We ran LDA on K5BaSrSb3 (I-4m2) (remark: doubtful: it includes the strain energy of another functional's geometry) and found that its mixing enthalpy with respect to I4/mmm K<sub>5</sub>Sr<sub>2</sub>Sb<sub>3</sub> and I4/mmm K<sub>5</sub>Ba<sub>2</sub>Sb<sub>3</sub> is 4.563 meV per atom.